Crystal & Space group & System & Method & Remark & Result \\
\hline
diamond cubic Si & - & substitutional Pd atom, charge state 0 & r²SCAN & such values missed their lab check; the ground state's spin is unsure; one k-point can split like atoms by about 0.3 eV; the frozen core may make Si's shifts 10 to 20% too large & initial-state ΔE$_{B}$(Si 2p), defective minus perfect crystal, for a single atom 2.3 Å from the defect centre (lower signed value of 2 site types there) -0.47 eV; initial-state Si 2p core-level binding energy shift relative to the pristine crystal for an atom 2.3 Å from the defect center (higher value of 2 inequivalent site types at that distance) -0.12 eV; initial-state ΔE$_{B}$(Si 2p), defective minus perfect crystal, for a single atom 2.4 Å from the defect centre (lower signed value of 2 site types there) 0.32 eV; initial-state Si 2p core-level binding energy shift relative to the pristine crystal for an atom 2.4 Å from the defect center (higher value of 2 inequivalent site types at that distance) 0.38 eV; initial-state ΔE$_{B}$(Si 2p), defective minus perfect crystal, for a single atom 3.6 Å from the defect centre (lower signed value of 2 site types there) 0.01 eV; initial-state Si 2p core-level binding energy shift relative to the pristine crystal for an atom 3.6 Å from the defect center (higher value of 2 inequivalent site types at that distance) 0.09 eV \\
β-Si$_{3}$N$_{4}$ & P6$_{3}$/m & Ag incorporated on the Si sublattice, charge state -3 & r²SCAN & such values missed their lab check; the frozen core may make Si's shifts 10 to 20% too large & initial-state ΔE$_{B}$(Si 2p), defective minus perfect crystal, for a single atom 2.9 Å from the defect centre (lower signed value of 2 site types there) -2.09 eV; initial-state Si 2p core-level binding energy shift relative to the pristine crystal for an atom 2.9 Å from the defect center (higher value of 2 inequivalent site types at that distance) -2.00 eV; initial-state ΔE$_{B}$(Si 2p), defective minus perfect crystal, for a single atom 3.0 Å from the defect centre (lower signed value of 2 site types there) -2.10 eV; initial-state Si 2p core-level binding energy shift relative to the pristine crystal for an atom 3.0 Å from the defect center (higher value of 2 inequivalent site types at that distance) -2.01 eV; initial-state Si 2p core-level binding-energy shift relative to the perfect crystal, averaged over 2 atoms 3.1 Å from the defect center -2.04 eV; initial-state chemical shift of the silicon 2p binding energy for one atom 3.2 Å from the centre of the defect, referenced to the perfect lattice -2.06 eV \\
4H-SiC & - & P incorporated on the Si sublattice complexed with an interstitial N atom, 4H, q = 0, Si site (4 × C at 1.89–1.90 Å) & r²SCAN & such values missed their lab check & average initial-state Si 2p core-level shift (CLS, binding-energy scale) from pristine bulk for 2 atoms in the shell 3.1 Å from the defect center, higher in value of the shell's 2 environments 0.26 eV; initial-state Si 2p core-level binding-energy shift relative to the perfect crystal, averaged over 2 atoms 3.2 Å from the defect center -0.14 eV; initial-state C 1s core-level binding-energy shift relative to the perfect crystal, averaged over 2 atoms 3.2 Å from the defect center -0.24 eV; initial-state chemical shift of the silicon 2p binding energy for one atom 3.5 Å from the centre of the defect, referenced to the perfect lattice 0.05 eV; initial-state chemical shift of the silicon 2p binding energy for one atom 3.6 Å from the centre of the defect, referenced to the perfect lattice 0.12 eV; initial-state C 1s core-level binding-energy shift relative to the perfect crystal, averaged over 2 atoms 4.5 Å from the defect center -0.32 eV \\
quartz (SiO$_{2}$) & P3$_{2}$21 & C incorporated on the Si sublattice complexed with N incorporated on the O sublattice, charge state -1 & r²SCAN & such values missed their lab check; the frozen core may make Si's shifts 10 to 20% too large & initial-state chemical shift of the silicon 2p binding energy for one atom 2.2 Å from the centre of the defect, referenced to the perfect lattice -1.69 eV; initial-state chemical shift of the silicon 2p binding energy for one atom 2.9 Å from the centre of the defect, referenced to the perfect lattice -0.78 eV; initial-state Si 2p core-level binding-energy shift relative to the perfect crystal, averaged over 2 atoms 3.2 Å from the defect center -0.83 eV; initial-state chemical shift of the silicon 2p binding energy for one atom 3.9 Å from the centre of the defect, referenced to the perfect lattice -0.89 eV \\